First-principles data

1. zinc blende InP [F-43m]: r2SCAN+rVV10 bulk modulus 71 GPa; vs experiment: bulk modulus = 71 GPa (cubic)
2. LiVF3 [R3c]: r2SCAN+U bulk modulus 73 GPa
3. ZrTiN [I41md]: DFT (r2SCAN) bulk modulus 174 GPa
4. NiRhGe [Pnma]: r2SCAN+rVV10 bulk modulus 221 GPa
5. NiAs-type RhTe: r2SCAN+rVV10 bulk modulus 141 GPa
6. YUB8 [Cmmm]: DFT (r2SCAN) bulk modulus 187 GPa
7. CoNiSi4 [P4/mmm]: DFT (r2SCAN) bulk modulus 189 GPa
8. Ta3Te2 [I4/mmm]: r2SCAN+D4 bulk modulus 63 GPa
9. Ti3NbC [C2/m]: DFT (r2SCAN) bulk modulus 153 GPa
10. Hf2TiN2 [R-3m]: DFT (r2SCAN) bulk modulus 214 GPa
11. Ge2SiAs3 [P-3m1]: r2SCAN+rVV10 bulk modulus 89 GPa
12. Rb2LiAlF6 [Fm-3m]: DFT (r2SCAN) bulk modulus 51 GPa
13. AgGa2AsTe2 [I-4m2]: r2SCAN+rVV10 bulk modulus 56 GPa
14. NbS [P-6m2]: DFT (r2SCAN) bulk modulus 189 GPa
15. Bi24Ta2O41 [P222]: DFT (r2SCAN) bulk modulus 55 GPa
16. Hf3ZnSi3 [C2/m]: DFT (r2SCAN) bulk modulus 151 GPa
17. CsSb2F7 [C2/c]: r2SCAN+rVV10 bulk modulus 23 GPa
18. SbSiTe3 [R-3]: r2SCAN+rVV10 bulk modulus 25 GPa
19. cubic SrSnO3 [Pm-3m]: DFT (r2SCAN) bulk modulus 167 GPa
20. SbSiSe [P-1]: r2SCAN+rVV10 bulk modulus 20 GPa
21. In2AlSb3 [I-4m2]: DFT (r2SCAN) bulk modulus 48 GPa
22. TiCuIn [P6_3/mmc]: DFT (r2SCAN) bulk modulus 112 GPa
23. Fe13Pb2 [P-1]: DFT (r2SCAN) bulk modulus 131 GPa
24. Hf3Re2Au [P4/mmm]: DFT (r2SCAN) bulk modulus 187 GPa
25. Li4Ag4Cd3 [Immm]: DFT (r2SCAN) bulk modulus 54 GPa
26. YFe2SiC [Cmcm]: DFT (r2SCAN) bulk modulus 142 GPa
27. CaMnSiO4 [Pnma]: r2SCAN+U bulk modulus 110 GPa
28. Sc6Al2N [Fm-3m]: DFT (PBEsol) bulk modulus 83 GPa
29. Mn8Si2B3 [Pmmn]: DFT (r2SCAN) bulk modulus 153 GPa
30. MnPd19 [P4/mmm]: DFT (r2SCAN) bulk modulus 180 GPa
31. Rb4Fe2O5 [C2/c]: r2SCAN+U bulk modulus 39 GPa
32. ZnNiSi2O6 [C2/c]: r2SCAN+U bulk modulus 109 GPa